Computed values

With DFT-r2SCAN, we obtain for Mg3 O8 P2 (Cmce) a distance from P to its farthest first-shell neighbor of 1.592 Å.
With PET-OMat-S (machine-learned potential), we obtain for VPd5 intermetallic (Cmmm) (ε_biax = -2.4% in the (100) plane) an average volume per atom of 14.6 Å^3/atom.
Calculations on CrV2MoN4 (P-3m1) (P-3m1 order with 9% unlike pairs) with SevenNet-l3i5 (machine-learned potential) yield an average volume per atom of 9.1 Å^3/atom.
Calculations on AuRhO2 (gold rhodium oxide) (P6_3/mmc) with DFT-PBEsol (remark: doubtful: the gap is so narrow that the bands may be inverted) yield an electron effective mass m* of 0.50 mₑ.
Calculations on La1 N1 O2 Ti1 (Pmma) with MACE-MPA-0 (machine-learned potential) yield an average volume per atom of 12.5 Å^3/atom.
Calculations on Zr2IrCo intermetallic (R-3m) with DFT-r2SCAN yield a density of states N(E) averaged over approximately EF ± 0.4 eV of 0.501 states/eV per atom and a highest spin moment of any atom of 1.653 μB.
With DFT-PBEsol, we obtain for beta-copper(I) gallium oxide ([001] axis strained uniaxially by -1.6%) a strong-absorption onset (α = 10 μm⁻¹) of 1.931 eV, a reflectance at 589 nm of 19.73 %, a real refractive index (589 nm) of 2.431, an extinction coefficient k at 589 nm of 0.585, a real refractive index (193 nm) of 1.859 and an extinction coefficient k at 193 nm of 0.806.
Calculations on Si1 Sn1 (P-3m1) with GW (G₀W₀@r²SCAN) (remark: doubtful) yield a calculated lowest direct bandgap of 0.827 eV.
With DFT-r2SCAN, we obtain for MoCuAl2 intermetallic (P4/mmm) a unit cell dimension a of 3.983 Å, a unit-cell edge length c of 3.506 Å, a ρ of 6.373 g/cm³, a mean nearest-neighbour distance of 2.653 Å, a shortest bond length from Mo to its first coordination sphere of 2.653 Å and a distance from Mo to its farthest first-shell neighbor of 2.817 Å.
With DFT-r2SCAN, we obtain for Cr2MoVN4 (chromium molybdenum vanadium nitride) (P-6m2) (ε_biax = -2.25% in the (0001) plane) a density of states N(E) averaged over approximately EF ± 0.2 eV of 0.445 states/eV per atom, a strain energy Es of 20.75 meV per atom and a mean in-plane normal stress in the tension-positive convention of -17.84 GPa.
Calculations on SnGe (P63mc) with DFT-PBEsol (remark: without LO-TO splitting) yield a highest optical phonon frequency at Γ of 234 cm⁻¹.
Calculations on InGaAl5Sb7 (indium gallium aluminum antimonide) (R3m) with PET-OMat-S (machine-learned potential) yield an average volume per atom of 31.0 Å^3/atom.
With DFT-r2SCAN, we obtain for Ti2Fe2In intermetallic (P4/mbm) (remark: doubtful) an average volume per atom of 15.6 Å^3/atom.
Calculations on NiAs-type AlP (P63/mmc) (-1.5% biaxial strain in the (11-20) plane) with MS2 yield a density of states N(E) averaged over approximately EF ± 0.2 eV of 0.101 states/eV per atom.
With DFT-PBEsol, we obtain for Bi1 O2 Te1 Y1 (P2_1/m) an electron effective mass m* of 0.83 mₑ.
Calculations on Sc4CoNi3 intermetallic (Pmm2) with DFT-r2SCAN yield a calculated VBM–CBM gap of 0.00 eV.
Calculations on Ge3 Pb4 Sn1 (Amm2) (at 1 GPa) with DFT-PBEsol yield a density of states N(E) averaged over approximately EF ± 0.2 eV of 0.206 states/eV per atom.
Calculations on Al4 Ga2 P3 Sb3 (P-4m2) with DFT-HSE06 yield a calculated VBM–CBM gap of 1.14 eV.
With DFT (LDA), we obtain for bcc elemental lead a density of states N(E) averaged over approximately EF ± 0.2 eV of 0.572 states/eV per atom and an average Fermi velocity of 13.38 10⁵ m/s.
With DFT-PBEsol, we obtain for RhCo3 intermetallic (P-6m2) ([0001] axis strained uniaxially by +0.5%) a ⟨ε⊥⟩ of -0.109 %.
With r²SCAN+rVV10, we obtain for magnesium metastannate (P4mm) (at the lattice parameters of MgTiO3) an electron effective mass m* of 0.28 mₑ.
Calculations on Ta4W3Ru (Fmmm) with DFT-PBEsol yield an enthalpy of formation of -0.20 eV/atom.
Calculations on Ba1 Co1 O8 S1 Se1 (Cm) (↑↑↓) with PBE0 yield a highest spin moment of any atom of 2.741 μB.
With DFT-PBEsol, we obtain for Cd2LaRh intermetallic (Cmcm) (at the lattice parameters of Mg2LaRh) a mean nearest-neighbour distance of 2.826 Å and an average of the 12 shortest interatomic distances from the Cd site of 3.186 Å.